DFT results

amorphous In-Ga-Zn oxide (In:Ga:Zn = 5:1:3), Ga atom (bonded to 4 O; 3.77 Å from the defect) at an O vacancy (charge +2; the missing O was bonded to 2 In, 1 Ga and 1 Zn; nearest metals In at 2.3 Å, In at 2.3 Å, Zn at 2.5 Å, Ga at 2.9 Å and In at 3.3 Å) / r2SCAN (remark: such values missed their lab check; a learned potential made the glass; the structure isn't a minimum in HSE06; includes a lasting rearrangement of the glass; the sign means little, as η is near 1) / C_Q(⁷¹Ga): 17.8 MHz / quadrupole asymmetry parameter η: 0.99
Ga2O3 in the amorphous phase, O atom (bonded to 3 Ga; 3.43 Å from the defect) at interstitial H (charge -1; as H on metal; nearest metals Ga at 1.6 Å, Ga at 1.7 Å, Ga at 2.5 Å, Ga at 2.6 Å and Ga at 3.2 Å) / r2SCAN (remark: such values missed their lab check; a learned potential made the glass; usually not the lowest form at this charge) / ¹⁷O C_Q: 5.48 MHz / quadrupole asymmetry parameter η: 0.15
gaseous Ta(SH)4⁻, singlet, anion of: tetrakis(sulfanyl)tantalum / ωB97X-D3(BJ) (remark: a ground state's spin is unsure) / ZPVE: 1.016 eV
diamond cubic Si (Fd-3m), Mo on Si's site, charge 0, spin 1, about Td symmetry, nucleus: Mo with 4 Si at 2.44 to 2.45 Å, part of the defect and with the most spin / HSE06 (remark: transition-metal guests' couplings missed their lab check; the orbital term is left out, and may be large) / isotropic ⁹⁵Mo hyperfine coupling a: 33.0 MHz / axial ⁹⁵Mo hyperfine coupling b (A∥ = a + 2b): 0.00 MHz
the reaction Ru(acac)2* → Ru(CH3C(O)CC(CH3)O)(acac)* + H* on Ru/Si-terminated CsCl-type RuSi(110), acac: acetylacetonate / harmonic transition-state theory on rev-vdW-DF2 (remark: this method missed its lab check on barriers) / log10(k1/s⁻¹), forward step, T = 200 °C: -7.2 / log10(k1/s⁻¹), forward step, T = 300 °C: -3.7 / log10(k1/s⁻¹), forward step, T = 400 °C: -1.2 / common logarithm of the rate constant of the back reaction in s⁻¹ per site, at 300 °C and unit coverages: -2.1
CH adsorbed on Ir(111), 1.03 nm² of surface per periodic cell / optB88-vdW//rev-vdW-DF2 / average formation energy per adsorbate at a coverage of 1.0 nm⁻², relative to gas-phase CH4 and H2: 0.49 eV / average formation energy per adsorbate at a coverage of 3.9 nm⁻², relative to gas-phase CH4 and H2: 0.58 eV / average formation energy per adsorbate at a coverage of 5.8 nm⁻², relative to gas-phase CH4 and H2: 0.66 eV / average formation energy per adsorbate at a coverage of 7.8 nm⁻², relative to gas-phase CH4 and H2: 0.74 eV / average formation energy per adsorbate at a coverage of 9.7 nm⁻², relative to gas-phase CH4 and H2: 0.83 eV / average formation energy per adsorbate at a coverage of 11.6 nm⁻², relative to gas-phase CH4 and H2: 0.94 eV
Mo(cyclo[CCHCHCHCHCH])(CO)3 adsorbed on Mo(110) precovered with 11.4 O per nm², 1.75 nm² of surface per periodic cell / r2SCAN+rVV10//rev-vdW-DF2 (remark: the same calculation in rev-vdW-DF2 missed its lab check on clean surfaces; the layer has a lower arrangement that the search missed) / formation energy relative to Mo(s), CH4(g), H2O(g) and H2(g): 12.96 eV / adsorption energy relative to that on the clean surface (positive = destabilized): 4.24 eV
tungsten carbide (P-6m2), (0001) surface plane, WC-type structure, 17.0 Å slab, relaxed in the 1×1 cell, cut between atomic planes 1.42 Å apart, with C outermost on one side and W on the other, on the side cut with W outermost, for the C atom 1.35 Å below the outermost atom / r2SCAN / vertical shift from the bulk lattice site (positive towards the vacuum): 0.03 angstrom / lateral atomic relaxation from the bulk-truncated position: 0.00 angstrom / Bader charge: -1.40 e / minimum C-W distance: 2.159 angstrom
7.6×10²⁰ cm⁻³ In-doped SiC (polytype 3C, F-43m, C-site dopant fraction 1.56%), non-SOC calculation, ordered array of neutral impurities, host at its undoped r2SCAN lattice constants / LAK on r2SCAN geometries (remark: not checked against measurements) / calculated mean energy of the lowest majority-spin impurity band in the gap (above the valence band edge): 1.25 eV / calculated bottom of the lowest majority-spin impurity band in the gap (above the valence band edge): 1.09 eV / calculated top of the lowest majority-spin impurity band in the gap (above the valence band edge): 1.72 eV / occupation of the lowest in-gap majority-spin impurity band: 100 % / share on In of the lowest majority-spin impurity band in the gap: 32 % / share on In's neighbors of the lowest majority-spin impurity band in the gap: 27 %
magnesium oxide, point defect B_Mg / r2SCAN / number of unpaired electrons per defect of charge +1: 0.0 / number of unpaired electrons per defect of charge 0: 1 / number of unpaired electrons per defect of charge -1: 0.0 / local magnetic moment on the B atom in charge state 0, within its PAW sphere: 0.42 μB
Cu3/W(110), not reacted with the substrate / PBEsol (remark: the same calculation in r2SCAN+rVV10 missed its lab check) / energy of the heaped or upright form less the flat-lying form: 1.68 eV
*CH3CH(CH3)OH → *CH3C(CH3)OH + *H over Ru(0001) / rev-vdW-DF2 / length of the breaking C-H bond in the transition state: 1.54 angstrom / ν‡ (magnitude of the imaginary frequency, fixed slab): 926 cm-1 / transition-state net Bader charge of the adsorbate: -0.10 e / ZPE correction to the forward barrier: -0.18 eV
HfF4(100), reaction Hf(OCH3)3* + F* + Si(CH3)3(OCH3)(g) → Hf(OCH3)4* + SiF(CH3)3(g) at a top Hf atom (originally bonded to 6 F), simulation cell with a 1.52 nm² cross-section parallel to the surface / HSE06-D3(BJ)//r2SCAN+rVV10 (remark: not checked against measurements; a state may be metastable) / reaction energy of the ligand's uptake: 0.03 eV
Ir(CH2CHCH2)(CH2CHCH)(ads) → Ir(CH2CHCH2)(ads) + CH2CHCH(ads) on mixed-terminated (Al/Ir) IrAl(110) / rev-vdW-DF2 (remark: this method puts whole depositions too far uphill) / reaction energy at infinite separation of the adsorbed species: 0.89 eV
(111) surface of germanium with every outermost atom terminated by a single hydrogen atom, etch step (*Ge)3GeF + H2O(g) → (*Ge)2GeF(OH) + *GeH (H2O breaking the Ge-Ge back bond), computational cell spanning 1.25 nm² in the surface plane / r2SCAN+rVV10 (remark: its k-points omit Γ, so the gap may be too wide) / highest occupied level of the slab relative to the vacuum level before reaction: -4.99 eV / slab LUMO energy vs. vacuum before the reaction step: -3.50 eV
In(OH)2(H2O)–PH2 + H2O (aqueous In–P cleavage, InP cluster model), 1 further explicit water, in pure water, hydrolysis / ωB97M-V/C-PCM//B3LYP-D4 (remark: this method missed its lab check; includes the metal's uptake of water; the metal may hold too few waters) / complexation free energy at 25 °C (reactant complex minus separated reactants): -5.4 kJ mol⁻¹ / Gibbs energy of the first transition state relative to the separated reactants (3 H transfers, 25 °C): 93.5 kJ/mol / ΔG(intermediate) vs. separated reactants (bond intact, no new ligand on the metal except H2O, 25 °C): 32.5 kJ mol⁻¹ / Gibbs free energy of the product complex relative to the separated reactants at 25 °C: 45.6 kJ mol⁻¹
disordered RuO2 layer on Ru(0001), with 3.8 OH per nm² (a model of ruthenium's native oxide) versus amorphous SiO2 with 4.1 OH per nm², initial uptake of tricarbonyl(trimethylenemethane)ruthenium after the inhibitor (dimethylamino)trimethylsilane (100 Pa; a layer with a one-molecule gap in each cell wherever it stays), precursor partial pressure 10 Pa / transition-state theory on r2SCAN+rVV10 (no better than guessing on published processes) (remark: this method missed its lab check on sticking probabilities; first steps on ideal surfaces, not a film's selectivity; one patch of a glass that a learned potential made; the limits are for a further step that takes 1 s or no time; the reference surface relaxed to a lower form; the slab has a lower form; this approach missed its lab check on selectivity; uptake on SiO2 is rough; uptake on oxidised Ru is rough) / lower end of the estimated range of log10 of the oxidised Ru versus SiO2 uptake-rate ratio at 250 °C: 6.6 / upper bound on log10(rox-Ru/r_SiO2) at 250 °C: 8.4
gas-phase reaction Al(NMe2)3 + HF → AlF(NMe2)2 + HNMe2 / ωB97M(2)//PBE0-D3(BJ) (remark: not checked against measurements) / ΔrH(298 K): -101.1 kJ mol⁻¹
polar o-phase (Pca21) ZrO2 (101) film with 8 layers of metal ions and vacuum on both sides, 37 Å² surface cell with 1 N on the positive face and 1 F on the negative, each in place of one O, polar along [001] / HSE06 on r2SCAN+rVV10 geometries (remark: not checked against measurements; the k-mesh can miss a band edge) / ionization potential E_vac − E_VBM at the positively polarized surface: 6.53 eV / ionization potential of the negatively polarized surface: 7.44 eV / electron affinity (positive polarization face): 2.01 eV / EA (negative polar face): 2.91 eV / calculated bandgap (counting any surface states): 4.53 eV
cubic indium oxide, point defect Pd_i / DD-RSH-CAM (remark: a further charge may be stable; a lower state may be missing; this method missed its lab check) / max. stable charge state q: 4 e / minimum stable charge state: 0.00 e
RuCl(CO)* dissociation to RuCl* + CO* on RuAl(100)-Al / optB88-vdW//rev-vdW-DF2 (remark: the same calculation in rev-vdW-DF2 missed its lab check) / Ea from the adsorbed reactant: 1.64 eV
amorphous MoO3 with 4.1 OH per nm² (a model of molybdenum's native oxide), reaction [C2H3O2]* + HfCl4 → Cl* + [C2H3O2]HfCl3* at a full inhibitor layer of acetic acid (bound by AcOH + OH* → C2H3O2* + H2O; 4.1 per nm²), less one molecule per cell,, 1.46 nm² cell / rev-vdW-DF2//r2SCAN+rVV10 (remark: not checked against measurements; a structure isn't fully relaxed; one patch of a glass that a learned potential made; other bonds change too; the reference layer relaxed to a lower form) / E(adsorbed products) − E(separated reactants): -1.11 eV
wurtzite GaN containing 8.33 at.% boron relative to total cations, (0001) layer biaxially strained by -3%, one Ga44B4N48 quasirandom cell, no configurational averaging / PBEsol (remark: not checked against measurements) / longitudinal bulk acoustic wave velocity along the c axis, open circuit: 8.46 km/s
N2(ads) → 2 N(ads) on Rh(111) / optB88-vdW//rev-vdW-DF2 (remark: the same calculation in rev-vdW-DF2 missed its lab check) / Ea from the adsorbed reactant: 2.34 eV / transition-state energy referenced to the vapor-phase reactant: 1.71 eV